First-principles data

- alpha-trisilicon tetranitride, substitutional zirconium impurity at the silicon site, Wyckoff 6c, CN = 4 (N), d_avg = 1.74 Å: DFT-r2SCAN (remark: this charge state isn't settled) shortest Zr–N separation, defect charge +1 1.99 Å, displacement of Zr from the lattice site in charge state +1 0.15 Å